DFT results

PBEsol ΔSCF on r2SCAN+rVV10 geometries predicts that a surface Rh atom (bonded to 9 Rh, and to Ti of the adsorbate; 0.1 Å above the adsorbate-free surface's top heavy atom) beside the adsorbed product of the step TiCl4 → TiCl3* + Cl* on adsorbate-free Rh(111) (surface coverage 1.01 nm⁻²) (remark: its lab check passed, but had no case like this; the product may have lower forms) has a binding energy of the Rh 3d5/2 photoemission line (zero at the Fermi level, calibrated using one measured line) of 307.06 eV and a ΔBE(Rh 3d5/2) vs. the substrate peak of -0.16 eV.